Calculated properties

| crystal | space group | case | method | remark | result |
|---|---|---|---|---|---|
| Li2MgI4 | Cmmm | neutral I-on-Mg antisite, 42-atom cell | r2SCAN meta-GGA | - | net spin moment of the cell 3 μB |
| tetragonal ZnAl$_{2}$Te$_{4}$ | P$\bar{4}$2m | Ni incorporated on the Al sublattice (Ni$_\text{Al}$), 1 in 8 | vdW-DF2 | - | net spin moment of the cell 2.919 μB; largest spin moment on one atom 1.246 μB |
| pyrochlore Gd$_{2}$Ti$_{2}$O$_{7}$ | - | Hf incorporated on the Gd sublattice (Hf$_\text{Gd}$), 1 in 8 | DFT (PBEsol) | - | net spin moment of the cell 48 μB; largest spin moment on one atom 6.819 μB |
| tetragonal CsCuC$_{2}$ | P4$_{2}$/mmc | N incorporated on the C sublattice (N$_\text{C}$), 1 in 16 | r2SCAN meta-GGA | doubtful | net spin moment of the cell 0.247 μB; largest spin moment on one atom 0.013 μB |
| tetragonal Rb$_{2}$Cu$_{2}$TiS$_{4}$ | P4$_{2}$/mcm | In incorporated on the Ti sublattice (In$_\text{Ti}$), 1 in 4 | DFT-LDA | doubtful | net spin moment of the cell 0.996 μB |
| NiAs-type MgTe | - | Ge incorporated on the Te sublattice (Ge$_\text{Te}$), 1 in 24 | DFT (PBEsol) | - | net spin moment of the cell 2 μB; largest spin moment on one atom 0.634 μB |
| trigonal Zn$_{8}$S$_{4}$Se$_{3}$Te | P3m1 | Sb incorporated on the S sublattice (Sb$_\text{S}$) (site 3 of 4), 1 in 12 | DFT (PBEsol) | doubtful | net spin moment of the cell 0.478 μB; largest spin moment on one atom 0.101 μB |
| monoclinic Cs$_{2}$NaVO$_{4}$ | P2$_{1}$/m | neutral Cs monovacancy (v$_\text{Cs}$) (7-fold site), 32-atom cell | r²SCAN+D3(BJ)-ATM | - | net spin moment of the cell 1 μB; largest spin moment on one atom 0.146 μB |
| Cs3MnH5 | I4/mcm | neutral H interstitial, 36-atom cell | DFT (PBEsol) | - | net spin moment of the cell 19 μB; largest spin moment on one atom 3.458 μB |
| triclinic Ag$_{3}$SbF$_{12}$ | P$\bar{1}$ | neutral native F interstitial (F$_\text{i}$), 32-atom cell | MS-B86bl | doubtful: a missing or small moment may come from starting with too little spin, or none | net spin moment of the cell 0.004 μB; largest spin moment on one atom 0.005 μB |
| antifluorite Li$_{2}$O | - | Ge incorporated on the O sublattice (Ge$_\text{O}$), 1 in 16 | DFT (PBEsol) | - | net spin moment of the cell 2 μB |
| trigonal KPbIrH$_{6}$ | P3m1 | Sn incorporated on the Ir sublattice (Sn$_\text{Ir}$), 12.5% Sn | optB86b-vdW | doubtful | net spin moment of the cell 0.494 μB; largest spin moment on one atom 0.115 μB |
| LiAgCl2 | I-42d | neutral Cl vacancy, 32-atom cell | r²SCAN+D3(BJ) | - | net spin moment of the cell 1 μB; largest spin moment on one atom 0.125 μB |
| ilmenite ZnSnO$_{3}$ | - | P incorporated on the Zn sublattice (P$_\text{Zn}$), 25% P | DFT (PBEsol) | - | net spin moment of the cell 0.967 μB; largest spin moment on one atom 0.152 μB |
| hexagonal KCuTe | P$\bar{6}$m2 | neutral Cu monovacancy (V$_\text{Cu}$), 24-atom cell | r²SCAN+rVV10 | doubtful | net spin moment of the cell 0.201 μB; largest spin moment on one atom 0.019 μB |
| trigonal In$_{2}$GaN$_{3}$ | P31m | neutral Ga monovacancy (V$_\text{Ga}$), 36-atom cell | DFT-LDA | doubtful: the moment doesn't fit the electron count, so bands are partly filled on this k-mesh | net spin moment of the cell 2.854 μB; largest spin moment on one atom 0.235 μB |
| orthorhombic Ga$_{2}$Al$_{2}$P$_{3}$As | Cmm2 | neutral Al on the As site (Al$_\text{As}$), 32-atom cell | MS-PBEl | - | net spin moment of the cell 2 μB; largest spin moment on one atom 0.162 μB |
| bcc Fe | Im$\bar{3}$m | substitutional Ag impurity (Ag$_\text{Fe}$), 1 in 32 | r2SCAN meta-GGA | doubtful | net spin moment of the cell 82.33 μB |
| tetragonal ThNAt | P4/nmm | neutral N monovacancy (V$_\text{N}$), 24-atom cell | TASK | - | net spin moment of the cell 1 μB; largest spin moment on one atom 0.135 μB |
| hexagonal AgAlO$_{2}$ | P6$_{3}$/mmc | Pt incorporated on the Al sublattice (Pt$_\text{Al}$), 1 in 8 | BEEF-vdW | doubtful | net spin moment of the cell 0.187 μB; largest spin moment on one atom 0.084 μB |
| Sn$_{4}$GeS$_{5}$Se$_{5}$ | - | neutral S monovacancy (V$_\text{S}$) (site 1 of 5) in a sheet, 30-atom cell | r²SCAN+rVV10 | doubtful: the moment doesn't fit the electron count, so bands are partly filled on this k-mesh | net spin moment of the cell 0.667 μB; largest spin moment on one atom 0.112 μB |
| double perovskite Sr2AlTaO6 | Fm-3m | Rh substituting for Ta, 1 in 4 | r2SCAN meta-GGA | - | net spin moment of the cell 2 μB; largest spin moment on one atom 0.945 μB |
| In8Se7S | P3m1 | neutral In vacancy (site 2 of 8), 48-atom cell | HISS | doubtful | net spin moment of the cell 0.500 μB; largest spin moment on one atom 0.043 μB |
| orthorhombic ordered Ge$_{0.25}$Si$_{0.75}$ | Pmm2 | neutral Si monovacancy (V$_\text{Si}$) (next to 2 Ge and 2 Si), 32-atom cell | DFT (PBEsol) | doubtful | net spin moment of the cell 0.480 μB; largest spin moment on one atom 0.070 μB |